crystal, space group, system, observed, functional, remark, formation energy from the elements [eV atom⁻¹]
A15 Cr3Ir, -, -, -, LDA, doubtful: it includes the strain energy of another functional's geometry, -0.1
Mo2VTe6, "C2/m, no. 12", -, -, r2SCAN+rVV10, -, -0.3
Zr2AuNiCu2In2, P-4m2, -, -, r2SCAN+rVV10, -, -0.4
Zn2HgTe3, "P1, no. 1", -, -, PET-OMat-S (machine-learned potential), -, -0.2
Zr2Nb2CN, "P3m1, no. 156", -, -, r2SCAN, -, -0.9
TiCo2CuAlGa, "Pmm2, no. 25", "50% unlike-species pairs, Pmm2 ordering", -, PET-OMat-S (machine-learned potential), -, -0.3
AuAlS2, "I-42d, no. 122", -, -, RPA@r2SCAN, -, -0.8
Sc4Po3Te, "Pm-3m, no. 221", -, -, PET-MAD-S 1.6 (machine-learned potential), -, -1.0
ordered Sn0.75Ge0.25Te, "P2/c, no. 13", -, -, rev-vdW-DF2, doubtful: it includes the strain energy of another functional's geometry, -0.3
WC, "P4/nmm, no. 129", -, "WC (hexagonal, P-6m2): formation enthalpy = -9.1 kcal/mol", BEEF-vdW, -, 0.2
TaCu, "Pm-3m, no. 221", -, -, r2SCAN, -, 0.2
MgAu2CoC, P4/mmm, -, -, r2SCAN, -, 0.3